First-principles data

InGa3As3Sb (Cm), (010) surface, 4.2 Å film
functional: GGA-PBEsol
IP: 5.12 eV

YScAl2N4 (Pmmm)
functional: PET-OMAD-S (machine-learned potential)
remark: doubtful: the cell and its end members may not have kept one structure
mixing energy relative to YSc3N4 and YAl3N4 in the Pmmm structure: 145.6 meV/atom

PdRu3 (Pm-3m)
functional: MACE-MPA-0 (machine-learned potential)
cell volume per atom: 14.2 Å^3/atom

Be2Br3Cl (Cm)
functional: PBE+D3(BJ)
hole conductivity effective mass (directional harmonic mean): 3.316 m₀
Voigt–Reuss–Hill shear modulus: 6.53 GPa
Hill-averaged Young's modulus: 16.23 GPa
largest normal-mode wavenumber at the simulation cell's Brillouin-zone center: 623.1 1/cm
mixing energy relative to BeCl2 and BeBr2 in the Ibam structure: 2.294 meV/atom
νH: 0.242

NbNiSi (F-43m)
functional: LDA
remark: doubtful
DOS near EF (about ±0.4 eV): 0.806 states/eV per atom

ZrSn3Se8 (P-3m1), sheet, 1 layer
functional: PBE+D3(BJ)
cleavage energy: 0.39 J/m²

Mo3WS4Se4, sheet
functional: GGA-PBE
remark: doubtful
CBM depth below vacuum: 4.31 eV

1T-SnSe2 (P-3m1), sheet, 5 layers
functional: LDA
IP: 6.03 eV